Simulation summary

At the r2SCAN level, monoclinic W₂Mo₉ [C2/m, No. 12] shows a cell volume per atom of 15.7 Å³/atom.